First-principles data

Compound	Symmetry	System	Method	Remark	Result
monoclinic HfPt8	C2/m	-	r²SCAN	-	average DOS within approximately ±0.4 eV of the Fermi level 0.810 states/eV per atom
cubic K2ScRuO6	Fm-3m	Rb substitutional on K, substituted fraction x = 1/8	PET-OMat-S (machine-learned potential)	-	substitution energy 0.4 eV
monoclinic Ta2Mn2NbNi	C2/m	-	HSE12	-	calculated VBM–CBM gap 0.0 eV
chalcopyrite copper gallium sulfide	I-42d	Te substitutional on Cu, substituted fraction x = 1/8	GGA-PBEsol	-	substitution energy 3.2 eV
orthorhombic Cu2CdSiS4	Pmn21	Mn substitutional on Si, substituted fraction x = 1/4	r²SCAN+rVV10	-	total spin magnetic moment of the cell 3 μ_B; maximum site-projected spin moment 3.635 μ_B
pašavaite (Pd3Pb2Te2)	-	Pt substitutional on Pd (9-fold site), substituted fraction x = 1/12	HSE	-	average DOS within approximately ±0.4 eV of the Fermi level 0.241 states/eV per atom
tetragonal Ir3Ge	I4/mcm	-	r²SCAN	-	average DOS within approximately ±0.4 eV of the Fermi level 0.576 states/eV per atom
tetragonal Y2Pt2Pd4B	I4/mmm	-	r²SCAN	-	heat of formation -1.0 eV per atom
Hf3MoRu2	P4/mmm	(110) surface, 9.1 Å film	r²SCAN	-	work function φ 4.4 eV
tetragonal Au5Ag4	I4/mmm	Hg substitutional on Au (next to 4 Ag and 8 Au), substituted fraction x = 1/15	vdW-DF3-opt2	doubtful: it includes the strain energy of another functional's geometry	substitution energy 0.3 eV
rhombohedral Ti7PtC5	R-3m	middle one of the dopant pairs	r²SCAN	-	minimum distance between the two platinum atoms 4.613 Å
CrPd9Ag2	P4/mmm	Fe substituting for Cr, 1 in 4	MACE-MPA-0 (machine-learned potential)	not the ground state	substitution energy -0.1 eV
tetragonal LaIr2GeP	P4/nmm	-	PET-OMat-S (machine-learned potential)	-	B_0 162 GPa
monoclinic Zr2TiSe3Te3	Cm	two-dimensional (2D) nanosheet, 2L	rVV10	-	work function φ 5.1 eV
V4Al5	I4/mmm	(001) surface, 5.3 Å film	HSE	-	work function φ 4.3 eV
trigonal Fe3Co4Ge2(0001) surface	P-3m1	7.4 Å thick layer	GGA-PBEsol	-	total magnetic moment per atom 1.5 μ_B/atom